Computed values

Crystal; Space group; Functional; Nearest-neighbor distance averaged over I atoms [Å]
Tl2LiAgIBrCl2; Pmm2; hybrid DFT (HSE06); 3.007